{"compound": "m-zirconia", "system": "Cl(O)–Al(Zr) center, defect charge -1, S = 1/2, O position (3 × Zr, d_avg = 2.09 Å), ~C1 point symmetry", "method": "DD-PBE0 on HSE06 geometries", "spin population summed over all Al atoms [electrons]": 0.00, "spin population summed over all Cl atoms [electrons]": 0.01, "spin population summed over all O atoms [electrons]": 0.29, "spin population summed over all Zr atoms [electrons]": 0.70}